| crystal | symmetry | case | method | remark | result |
|---|---|---|---|---|---|
| ScAlO3 | R3m | scandium-site titanium, 1 out of 7 | GGA-PBEsol | - | total spin magnetic moment of the cell 1 Bohr magnetons; highest spin moment of any atom 0.678 Bohr magnetons |
| NiCu2Al | P3m1 | (11-20)-oriented surface, 5.3 Å slab | GGA-PBE | - | WF 4.26 eV |
| TiTaSi4 | F222 | - | GGA-PBE | - | electronic density of states near the Fermi level (within about 0.4 eV) 0.287 states/eV per atom |
| Pb6ZnSnSe3Te5 | Amm2 | - | AM05 | - | enthalpy of formation -0.40 eV per atom |
| ordered In0.5Ga0.5S | Pmn21 | (100)-oriented surface, 5.7 Å slab | HSE06@PBE | - | electron affinity 4.63 eV |
| Cd6MgSeTe6 | Cm | cadmium-site indium (site 4 of 6), 16.7% In-doped | GGA-PBE | - | lattice constant a 20.05 angstrom; b-axis length 4.774 angstrom; cell parameter along the c axis 11.30 angstrom; average of the 4 shortest interatomic distances from the doping site 2.872 angstrom; change in cell volume per atom 2.473 % |
| ordered Cs0.25K0.75Br | Im-3m | bromine-site sulfur, 1 out of 16 | DFT-LDA | doubtful: it includes the strain energy of another functional's geometry | ΔE_sub 3.25 eV |
| Ta2O5 | Cmmm | (010) surface, 6.6 Å film | AM05 | - | IP 5.30 eV |